Calculated properties

amorphous oxide with a metal composition of In:Ga:Zn = 1:3:6, Zn atom (bonded to 4 O; 3.97 Å from the defect) at interstitial H (charge +1; as a hydroxyl; nearest metals Zn at 2.3 Å, Ga at 2.5 Å, Ga at 2.6 Å, Zn at 2.7 Å and Ga at 3.1 Å) by r²SCAN (remark: not checked against measurements; a learned potential made the glass; without the cell's charged background, about 0.2 eV higher per unit of positive charge; with the core hole its sign may differ) => initial-state contribution to the Zn 1s binding energy shift from the average over Zn atoms in the defect-free film 0.07 eV, Zn 1s binding energy shift in the initial-state approximation, relative to the same atom without the defect 0.00 eV
AlN(0001), with three F for every four top Al atoms, surface F atom (bonded to Al; accepting an H bond from Br; 0.1 Å below the adsorbate-free surface's top heavy atom) beside intact adsorbed HBr, coverage 1.00 per nm² by HSE06 ΔSCF on r2SCAN+rVV10 geometries (remark: its lab check passed, but had no case like this; the slab has an unscreened polarization field; the slab's own field lowers the top's lines by roughly 0.55 eV against the substrate's; at best metastable, as a reacted form is lower; a bond of the surface opens) => F 1s BE (vs. E_vac of the adsorbate-free surface, one-point calibration to experiment) 691.30 eV
gas-phase dissociative ionization e⁻ + SiMe2Ph → SiMe2⁺ + Ph + 2 e⁻ by CCSD(T)//ωB97X-D3(BJ) (remark: not checked against measurements) => thermodynamic threshold energy at 0 K 11.04 eV
cobalt disilicide [Fm-3m], vacancy-assisted Ni migration, starting from an Ni_Si–V_Si pair, whose minimum-energy arrangement puts Ni on the Co sublattice by r²SCAN (remark: this method missed its lab check; an upper bound; a lower path may be missing) => extrinsic diffusion activation energy (fixed vacancy concentration) 1.06 eV
amorphous oxide with a metal composition of In:Ga:Zn = 3:2:1, In atom (neighbours O at 2.06, 2.13, 2.25 and 2.54 Å; H at 1.71 Å; nearest metal Zn at 3.05 Å; 1.71 Å from the defect) at an O vacancy with one H 2.8 Å away (charge -1; as H on metal; the missing O was bonded to 4 In; the metals nearest to the vacant site are In at 1.7 Å, In at 2.0 Å, In at 2.2 Å, In at 2.4 Å and Ga at 3.4 Å) by LAK ΔSCF on r2SCAN geometries (remark: not checked against measurements; a learned potential made the glass; it may ionize in a larger cell; metals trap two of the electrons, and in HSE06 such forms are almost never as stable as charge +1; without the cell's charged background, about 0.2 eV higher per unit of positive charge) => ΔBE(In 3d) relative to the In mean in the defect-free film -0.17 eV
tetragonal polymorph of Hf0.5Zr0.5O2 (P42/nmc) with 12.5% of its cation sites taken by Y and 6.25% by Mo, fully relaxed, single Hf13Zr13Y4Mo2O64 SQS by LDA (remark: the same calculation in r2SCAN+rVV10 missed its lab check; the tetragonal cell is distorted, and is tetragonal only on average) => energy difference from the polar Pca2_1 phase, E − E(Pca2_1) -20.9 meV per formula unit
amorphous Ga-Zn-O with Ga:Zn = 2:1, O atom (bonded to 3 Ga at 1.85 to 2.08 Å), quenched sample no. 3, free of defects by r2SCAN with semicore states (remark: such values missed their lab check; a learned potential made the glass) => ¹⁷O C_Q 5.65 MHz
Si vacancy (V_Si) near the SiO2/4H-SiC(11-20) interface, d = 0.7 Å into 4H-SiC (interface 2), bonds to 3 C + 1 O by TASK (remark: one site in one model; the defect moves or rebonds away from this site; includes a wider rearrangement of the stack; its rebonding leaves an atom further out short of a bond; not converged with the cell's size; a broken-symmetry spin state; the same calculation in HSE06 missed its lab check) => U_eff = E(q+1) + E(q−1) − 2E(q) at q = +1 1.20 eV
low-cristobalite SiO2(101) (single-silanol coverage: 4.9 nm⁻²), band of the torsion of OH bonded to Si (one mode per cell) at the reacting site before the step O-Mo(NMe2)3* → O-MoH(NMe2)2* + MeN=CH2 (earlier: Mo(NMe2)4 binds at O-H and loses NMe2 as HNMe2), 1.6 nm² supercell by r2SCAN+rVV10 (remark: not checked against measurements) => IR intensity per cell from the dynamic dipole normal to the surface 8.7 km/mol
CaF2 [Fm-3m], interstitial H, charge -1, Oh symmetry, atom: the defect's H, with 8 F and 4 Ca as neighbours by r²SCAN => highest single-atom vibrational wavenumber with all other atoms frozen 945 1/cm, second-highest vibrational wavenumber from the single-atom partial Hessian (all other atoms frozen) 934 1/cm, ν̃_E (softest axis, all other atoms fixed) 930 1/cm
zinc-blende GaAs [F-43m], O on As's site next to S on As's site, charge +1, spin 1/2, about Cs symmetry, nucleus: As with 4 Ga at 2.44 to 2.48 Å, 2.48 Å from the atom with the most spin, mean of 2 alike by HSE06 (remark: this charge is never the stable one; the isotropic part lacks core polarization; in a test radical the isotropic part was over 25% off the all-electron value) => A_iso(⁷⁵As) 120 MHz, ⁷⁵As anisotropic hyperfine constant b (A∥ = a + 2b) 28.9 MHz
V_O defect in the interface region of a-HfO2 on a-Al2O3, at a depth of 0.9 Å in amorphous Al2O3 from interface 1, with 2 Al and 1 Hf nearest neighbors by HISS (remark: one site in one model; a metastable level in HSE06; the same calculation in HSE06 missed its lab check) => (+1/0) charge transition level above the a-HfO2 VBM 4.04 eV
C-substituted BP (F-43m, B-site dopant fraction 3.12%, dopant concentration 1.3×10²¹ cm⁻³), without spin-orbit coupling, periodic arrangement of neutral dopant atoms, undoped bulk r2SCAN cell dimensions by r²SCAN (remark: not checked against measurements) => Fermi energy above the conduction band edge for jellium doping of the pure host to the same electron density 0.305 eV
cubic diamond (carbon), vacancy next to substitutional Si, spin-polarized, total moment 1 μB at charge state -1 and 0 μB at charge state -2 by HSE06 => double acceptor level (2-/-) above Ev 2.27 eV, double acceptor level (2-/-) below Ec 3.02 eV
thermal ALD of HfSi on Si-terminated HfSi(210) (axes b < c < a) from HfCpCl3, then SiH4, then H2, doses: 10 Pa for 2 s then 100 Pa for 10 s then 100 Pa for 10 s, with 5 s purges by a mean-field microkinetic model on rev-vdW-DF2 (worse than guessing on published processes) (remark: this model missed its lab check; the model has no sink for the precursor's carbon, so any that stays limits growth; no growth of HfSi, with solid SiC favoured; that may be false, as this functional puts deposition too far uphill) => net growth per cycle of hafnium at a deposition temperature of 100 °C 0.00 atoms/nm², net growth per cycle of silicon at a deposition temperature of 100 °C 0.00 atoms/nm², net growth per cycle of hafnium at a deposition temperature of 200 °C 0.00 atoms/nm², net growth per cycle of silicon at a deposition temperature of 200 °C 0.00 atoms/nm², net growth per cycle of hafnium at a deposition temperature of 300 °C 0.00 atoms/nm², net growth per cycle of silicon at a deposition temperature of 300 °C 0.00 atoms/nm²
(111)-oriented CdF2 surface, ligand transfer F* + SiHCl(CH3)2 → Cl* + SiHF(CH3)2, which hands Cl to a top Cd atom (originally bonded to 7 F), surface unit cell of 1.50 nm² by HSE06-D3(BJ)//r2SCAN+rVV10 (remark: not checked against measurements) => energy of the most stable bound state found, relative to the separated reactants -1.74 eV, ΔE from the most strongly bound state found to the isolated products 0.53 eV